Computed values

r²SCAN gives As2Na3ScSe6 (#12) a m_h* (∥ a) of 0.30 m_e, a hole effective mass along the b axis of 0.54 m_e and a hole effective mass perpendicular to the ab plane of 2.2 m_e. r2SCAN+rVV10 predicts that Ba2InSb2 (#36) has a real permittivity ε′ at 633 nm of 10 and an ε″(633 nm) of 7.2.